Compound & Case & Functional & Remark & log10 of k in 1/s for the activated step at a temperature of 400 °C & log10 of k in 1/s for the activated step at a temperature of 600 °C & log10 of k in 1/s for the activated step at a temperature of 800 °C & log10 of k in 1/s for the activated step at a temperature of 1000 °C \\
\hline
H-terminated Si(001)-(2×1) except at the reaction site & reaction GeH2* → Ge* + H2(g) (elimination from an adsorbed fragment; the group's H leaves with one of its own H atoms) bridging neighbouring atoms of two dimers in one row (Si and Si), surface cell area 2.36 nm² & transition-state theory on ωB97M-V//r²SCAN+rVV10 with a CCSD(T) cluster correction & not checked against measurements & 0.9 & 3.9 & 5.8 & 7.1 \\
Si(001) 2×1 surface without co-adsorbates & reaction H* + H* → H2(g) (recombinative desorption) at neighbouring atoms of two dimers in one row (Si-H and Ge-H), surface cell area 2.36 nm² & transition-state theory on HSE06-D3(BJ)//r²SCAN+rVV10 & r2SCAN+rVV10 missed its lab check on barriers; the reference surface relaxed to a lower form & -0.6 & 2.7 & 4.7 & 6.1 \\